DFT results

DFT (PBEsol) run on Ag3Pt2 (101) surface in #139, 5.5 Å thick finished: surface energy = 1.58 J/m2
hybrid DFT (HSE06) run on MgScIr2Ga2 in P-3m1, (11-20) surface, 6.5 Å film (remark: doubtful: it includes the strain energy of another functional's geometry) finished: surface energy = 1.71 J/m2
BEEF-vdW run on InMgPt (100) surface in #107, 5.2 Å thick (remark: doubtful: it includes the strain energy of another functional's geometry) finished: surface energy = 1.11 J/m2
DFT (PBEsol) run on TiNb2Ru3 in P-3m1, (10-10) surface, 15.2 Å film (remark: doubtful: the cells may differ in a second way, such as a distortion that only some of them made, so their differences needn't come from the stated change) finished: surface energy = 2.50 J/m2
HSE03 run on Al2SiSe in I-42d, (110) surface, 10.1 Å film (remark: doubtful: it includes the strain energy of another functional's geometry) finished: surface energy = 0.75 J/m2
BEEF-vdW run on PtSnTe (100) surface in #29, 13.0 Å thick (remark: doubtful: it includes the strain energy of another functional's geometry) finished: surface energy = 0.79 J/m2
DFT (r2SCAN) run on ScNbC2 in P63/mmc, (11-20) surface, 6.4 Å film finished: surface energy = 2.73 J/m2
r²SCAN+D4 run on Al2AsInP2 (100) surface in #119, 4.0 Å thick finished: surface energy = 0.79 J/m2
r²SCAN+SOC run on Ga2Pt2Zn (100) surface in #127, 10.4 Å thick (remark: doubtful: it includes the strain energy of another functional's geometry) finished: surface energy = 1.56 J/m2
DFT (PBEsol) run on Ag4Au3Mg2 (001) surface in #12, 8.1 Å thick finished: surface energy = 1.29 J/m2
hybrid DFT (HSE06) run on VMo in Fd-3m, (110) surface, 4.3 Å film (remark: doubtful: it includes the strain energy of another functional's geometry) finished: surface energy = 3.09 J/m2
EAM (force field) run on titanium aluminide (10-11) surface in #166, 10.0 Å thick finished: surface energy = 1.15 J/m2
MACE-MPA-0 (machine-learned potential) run on Au6HfPd2 (001) surface in #12, 12.3 Å thick finished: surface energy = 0.87 J/m2
DFT (r2SCAN) run on Al2Ni3 (100) surface in #43, 8.4 Å thick finished: surface energy = 2.08 J/m2
SCAN+rVV10 run on Ti3Al7 in C2/m, (110) surface, 7.5 Å film (remark: doubtful: it includes the strain energy of another functional's geometry) finished: surface energy = 2.00 J/m2
DFT (PBEsol) run on LaRhGe in I41md, (110) surface, 6.1 Å film finished: surface energy = 0.99 J/m2
DFT (PBEsol) run on BiCaCu (10-10) surface in #189, 12.4 Å thick finished: surface energy = 0.72 J/m2
MACE-MPA-0 (machine-learned potential) run on BNi6Sn2 (111) surface in #225, 13.0 Å thick finished: surface energy = 1.32 J/m2
DFT (r2SCAN) run on CoLaN3 (100) surface in #2, 8.1 Å thick finished: surface energy = 0.66 J/m2
MACE-MPA-0 (machine-learned potential) run on Sc2O in I41/amd, (100) surface, 10.9 Å film finished: surface energy = 1.07 J/m2
PET-OMat-S (machine-learned potential) run on V7W6 in R-3m, (10-11) surface, 8.4 Å film finished: surface energy = 2.80 J/m2
N12 run on Co2Pd3 (10-11) surface in #166, 9.2 Å thick (remark: doubtful: it includes the strain energy of another functional's geometry) finished: surface energy = 1.81 J/m2
BEEF-vdW run on Au5La4Y (101) surface in #123, 14.4 Å thick (remark: doubtful: it includes the strain energy of another functional's geometry) finished: surface energy = 1.07 J/m2
hybrid DFT (HSE06) run on L12 Rh3Ta (111) surface, 11.1 Å thick (remark: doubtful: it includes the strain energy of another functional's geometry) finished: surface energy = 2.73 J/m2